Cd2MgTe3 (101) surface [Cc] by r²SCAN+rVV10 -> specific surface energy 0.41 J m⁻²
tetragonal scheelite BiO4V (101) surface by r2SCAN -> specific surface energy 0.42 J m⁻²